DFT results

crystal, case, functional, E_vac − E_VBM [eV]
HfS2, "Te substituting for S in a sheet, 1 in 24", MGGAC, 6.92